First-principles data

formula  theory  calculated VBM–CBM gap [eV]
cubic CaHfF6  DFT-HSE06  9.50